Calculated properties

* β-Si<sub>3</sub>N<sub>4</sub>(0001) slab terminated by 6.0 NH<sub>2</sub> and 6.0 NH per square nanometer of surface, F atom (in F4H3MoN2; bonded to Mo; accepting an H bond from N) of the adsorbed product of the step N-MoF5* + N2H4 → N-MoF4(NHNH2)* + HF (earlier: MoF6 binds at N-H and loses F as HF), surface concentration Γ = 0.67 nm⁻²: r²SCAN ΔSCF on r²SCAN+rVV10 geometries (remark: not checked against measurements; the product may have lower forms) core-level F 1s binding-energy shift (relative to F bonded to Mo in gaseous MoF6) -6.03 eV, initial-state part of the F 1s shift (relative to F bonded to Mo in gaseous MoF6) -5.00 eV, final-state (screening) part of the F 1s shift (relative to F bonded to Mo in gaseous MoF6) -1.03 eV
* gas-phase ion-pair formation e⁻ + AsH2(NHMe) → AsH2⁻ + NHMe⁺ (rearranged) + e⁻: r²SCAN-D4//ωB97X-D3(BJ) (remark: not checked against measurements) thermochemical threshold energy at 0 K 7.31 eV